Calculated properties

Q: What does r2SCAN give for SrLa2HfO6 in R3?
A: The volume is 15.9 Å³ per atom.

Q: What does PBEsol give for Y3PtAl3Si2 in P-62m (remark: without LO-TO splitting)?
A: The highest zone-center phonon is 342 cm⁻¹.

Q: What does HSE06 give for Mo7Rh in P4/mmm?
A: The calculated band gap is 0.00 eV.

Q: What does rVV10 give for HfZrTiTe6 in R3?
A: The formation energy is -0.74 eV per atom.

Q: What does r2SCAN give for FeIr2Cd3 in P4/mmm (remark: not the ground state)?
A: The density is 13.08 g/cm³, the mean distance to the nearest neighbour is 2.762 Å, the lattice constant a is 3.325 Å, the lattice constant c is 8.928 Å and the mean distance from the Cd site to its first shell of neighbours is 2.924 Å.

Task: estimate the PET-OMat-S (machine-learned potential) result for CaRu2GeAs in I4mm.
Answer: formation energy -0.58 eV per atom

Q: What does r2SCAN give for SrHfV2O8 in C2/m (ε = +1.5% along [001], all other strain components zero) (remark: without LO-TO splitting)?
A: The highest zone-center phonon is 970 cm⁻¹.

Q: What does r2SCAN give for Ru4NiPd3Si4 in I-42m?
A: The magnetic moment is 0.32 μB per atom.